PrMn2Si2 (space group No. 139); r2SCAN meta-GGA; formation enthalpy: -0.61 eV per atom
Y2Pt2Te5 (space group No. 12); r2SCAN+rVV10; formation enthalpy: -0.95 eV per atom